| Formula | System | Method | Remark | Electron affinity measured from the bulk EC to the mean of the two surface vacuum levels [eV] |
|---|---|---|---|---|
| unsupported 8-cation-layer Hf0.5Zr0.5O2 (-101) slab cleaved from the monoclinic P21/c phase | alternating planes of hafnium and zirconium, subjected to a biaxial strain of -3%, pristine surfaces | r²SCAN+rVV10 | not checked against measurements; the k-mesh can miss a band edge | 2.64 |
| unsupported 8-cation-layer HfO2 (011) slab cleaved from the monoclinic P21/c phase | with 3 adsorbed HF per face in a 37 Å² surface unit cell | one-shot HSE06 on r²SCAN+rVV10 orbitals and geometries | not checked against measurements; sensitive to the arrangement of H; the k-mesh can miss a band edge | 2.81 |
| cubic-derived (Fm-3m) ZrO2 (111) film with 3 layers of metal ions and vacuum on both sides | adsorbates: none, symmetry: constrained | one-shot HSE06 on r²SCAN+rVV10 orbitals and geometries | not checked against measurements; keeps its phase only while its symmetry is held; the k-mesh can miss a band edge | 2.76 |